Computed values

Cs₂HfCl₂I₄ (space group C2/m) by PBEsol => formation energy -1.65 eV per atom
Ca₂PdCuAl₄ (space group Amm2) by r2SCAN+SOC => formation energy -0.54 eV per atom
Ba3SrGe2Te8 (space group Pm) by WC => formation energy -1.06 eV per atom
LiNi4Sb (space group F-43m) by LDA => formation energy -0.14 eV per atom
TiCoAl5 (space group P4/mmm) by PBEsol => formation energy -0.44 eV per atom
Zr2C (space group P-31m) by PET-OMAD-S (machine-learned potential) => formation energy -0.64 eV per atom
SnGe₃Si (space group Imm2) by PBEsol => formation energy 0.06 eV per atom
CdHe2SnF6 (space group Fm-3m) by PBEsol => formation energy -1.89 eV per atom
Ca₂Cu₂SbAs (space group P-6m2) by PBEsol => formation energy -0.73 eV per atom
In4GeSb2S (space group I-42m) by LDA => formation energy -0.15 eV per atom
CaMgSi₃ (space group Pmn2₁) by LDA (remark: doubtful: it includes the strain energy of another functional's geometry) => formation energy -0.12 eV per atom
InAl3AsSb3 (space group R3m) by LDA (remark: doubtful: it includes the strain energy of another functional's geometry) => formation energy -0.18 eV per atom